Calculated properties

PtGe (platinum germanide) [F-43m]
functional: MS2
remark: doubtful: it includes the strain energy of another functional's geometry
total energy with respect to the Pnma structure: 421.4 meV/atom

Na1 O3 Sb1 [Cmcm]
functional: MACE-MPA-0 (machine-learned potential)
total energy with respect to the Pnma structure: 9.20 meV/atom

rock salt GeS
functional: r2SCAN meta-GGA
remark: doubtful: it includes the strain energy of another functional's geometry
total energy with respect to the Pnma structure: 99.67 meV/atom

trigonal BaSi2 [P-3m1]
functional: PET-OMat-S (machine-learned potential)
total energy with respect to the Pnma structure: 12.97 meV/atom

Ba1 C1 O3 [C2/m]
functional: SevenNet-l3i5 (machine-learned potential)
total energy with respect to the Pnma structure: 25.21 meV/atom

SnSe [F-43m]
functional: SCAN
remark: doubtful: it includes the strain energy of another functional's geometry
total energy with respect to the Pnma structure: 312.2 meV/atom

CaH2 (calcium hydride) [P42/mnm]
functional: r2SCAN meta-GGA
total energy with respect to the Pnma structure: 123.3 meV/atom

CoP (cobalt phosphide) [P-6m2]
functional: LAK
remark: doubtful: it includes the strain energy of another functional's geometry
total energy with respect to the Pnma structure: 264.5 meV/atom

PtSi (platinum silicide) [P63mc]
functional: DFT (PBEsol)
remark: doubtful: it includes the strain energy of another functional's geometry
total energy with respect to the Pnma structure: 382.0 meV/atom

Al2 O5 Si1 [C2/c]
functional: rigid-ion Morse (force field)
total energy with respect to the Pnma structure: 69.42 meV/atom

CaCO3 [P321]
functional: DFT (PBEsol)
total energy with respect to the Pnma structure: -5.10 meV/atom

AgTe (silver telluride) [P63mc]
functional: DFT-LDA
remark: doubtful: it includes the strain energy of another functional's geometry
total energy with respect to the Pnma structure: 90.97 meV/atom

PdGe [P63/mmc], started as wurtzite
functional: SCAN
remark: doubtful: it includes the strain energy of another functional's geometry
total energy with respect to the Pnma structure: 363.4 meV/atom

IrS2 [Pa-3]
functional: rev-vdW-DF2
remark: doubtful: it includes the strain energy of another functional's geometry
total energy with respect to the Pnma structure: 83.85 meV/atom

CrP (chromium phosphide) [Fm-3m]
functional: r2SCAN meta-GGA
remark: doubtful: it includes the strain energy of another functional's geometry
total energy with respect to the Pnma structure: -183.1 meV/atom

fluorite TiO2 [Fm-3m]
functional: DFT (PBE)
total energy with respect to the Pnma structure: 292.7 meV/atom